First-principles data

Within r2SCAN, ordered Si₀.₅Ge₀.₅ [Imm2] is found to have an average volume per atom of 22.6 Å³/atom.